Calculated properties

r2SCAN0 gives rock-salt barium oxide (remark: of the electrons alone, at long wavelengths) a refractive index of 1.87 and a birefringence of 0.000. In the lab, it shows a refractive index of 1.98 (at 589 nm, made by fusion).
AM05 gives europium iridium silicide (EuIr2Si2) (space group No. 139) a magnetic moment of 1.34 μB per atom.
BEEF-vdW predicts that α-titanium(III) oxide has a spin moment of Ti of 0.00 μB.
PBE0 predicts that MnNb2O6 (space group Pbcn) has a calculated least direct gap of 4.65 eV.
PBE0 gives defect chalcopyrite mercury gallium selenide a volume of 26.2 Å³ per atom.
optB88-vdW predicts that ytterbium cadmium sulfide (Yb2CdS4) (space group No. 227) has a spin moment of Yb of 0.46 μB.
rVV10 predicts that CoSb3 (space group Im-3) has a calculated band gap of 0.00 eV. In experiments on CoSb3 (Im-3), the band gap is 0.2 eV (skutterudite, approximate).
OFR2 gives Cd3As2 (space group I41/acd) a formation energy of -0.13 eV per atom. Experiment gives Cd3As2 (I41/acd) a formation enthalpy of -42 kJ/mol (tetragonal).